Simulation summary

PET-OMat-S (machine-learned potential) predicts that V_{Ti}⁰ in SnTiScN (#186) (relative to the pure elements, supercell of 32 atoms) has a formation energy of 2.58 eV. r2SCAN gives Pd substituting for Ni in Hf2TiNi2 (C2/m) (1 in 14) (remark: doubtful: this method may have relaxed the cell to another structure than the given one) a lattice constant a of 6.591 Å, a lattice constant c of 3.457 Å and a mean distance from the doped site to its 7 nearest neighbours of 2.692 Å. r2SCAN gives an AuTi₄AsN₂(112̄0) slab (#187) (slab thickness = 4.6 Å) a work function of 3.80 eV. MN12-SX predicts that Al₅NAs₃Sb (#1) has a calculated gap between filled and empty levels of 0.075 eV. r2SCAN predicts that Au₄Pd₃Y (#71) has a formation energy of -0.50 eV/atom. r2SCAN gives In_{Mg} (site 3 of 3) in Pt₃ZrMg₂ (#164) (on 1 of 12 sublattice sites) a density of states within about 0.4 eV of the Fermi level of 0.453 states/eV per atom. EAM (force field) predicts that the (11-20) surface of TaNiCu (P-6m2) (6.2 Å film) has a surface energy of 1.73 J/m2. r2SCAN gives a neutral Se-on-Ga antisite in a sheet of Ni5GaSe2 (32-atom cell) a work function of 4.71 eV.